Calculations on a single Cu atom adsorbed on a pseudomorphic Pd single layer on Cu(100) with RPBE (remark: the same calculation in r2SCAN+rVV10 missed its lab check on metal adatoms; the adatom is partly embedded, or the surface buckles under it; the added element's arrangement is assumed) yield an energy change on adsorbing an isolated atom on the surface (negative if bound) of -2.756 eV.